Calculations on a free-standing 0.58 nm diameter [111] nanowire of Pt [Fm-3m] (12 atoms per repeat) with RPBE on rescaled PBEsol geometries (remark: its moments gain little, and may vanish with more k-points) yield a DOS at EF of 2.16 states/(eV atom).

Calculations on a random distribution of C on the N sublattice of cubic hafnium(III) nitride [Fm3̄m, cubic] (5.8 per 100 lattice sites, or 12% of the N sites) with r²SCAN on PBEsol geometries yield a DOS at EF of 0.30 states/(eV atom).

With LDA on PBEsol geometries, we obtain for a random distribution of Ni on the Si sublattice of cubic nickel disilicide [Fm3̄m, cubic] (2.9 per 100 lattice sites, or 4% of the Si sites) a DOS at EF of 0.27 states/(eV atom).

With PBEsol + non-self-consistent spin-orbit coupling on rescaled r²SCAN geometries, we obtain for a free-standing wire, 0.47 nm across and running along [010], of orthorhombic rhodium monosilicide [Pnma, orthorhombic] (4 atoms per repeat, as Rh2Si2) a DOS at EF of 0.724 states/(eV atom).

Calculations on a random distribution of C on the Si sublattice of orthorhombic nickel monosilicide [Pnma, orthorhombic] (6.2 per 100 lattice sites, or 12% of the Si sites) with LDA on PBEsol geometries yield a DOS at EF of 0.31 states/(eV atom).

Calculations on hydrogen atoms inserted at random interstitial positions in cubic ruthenium monoaluminide [Pm3̄m, cubic] (2.8 per 100 lattice sites) with LDA on PBEsol geometries yield a DOS at EF of 0.74 states/(eV atom).

Calculations on a substrate-free layer, 0.66 nm thick, parallel to the (100) plane of cubic cobalt monosilicide [P2₁3, cubic] (12 atomic layers, both faces Co/Si-terminated and cut 0.87 Å above the next Co/Si layer) with PBEsol on rescaled r²SCAN geometries (remark: functionals differ widely on its moments) yield a DOS at EF of 0.795 states/(eV atom).

With r²SCAN on PBEsol geometries, we obtain for a-HfSi (melt-quenched) (remark: a learned potential made the glass) a density of states at the Fermi energy N(EF) of 0.46 states/(eV atom) and an energy above the Pnma crystal of 0.356 eV/atom.